DFT results

TiCo3Y4O14 (R-3m) was studied in r2SCAN+U, where its shear modulus equals 106 GPa and its Young's modulus E equals 271 GPa.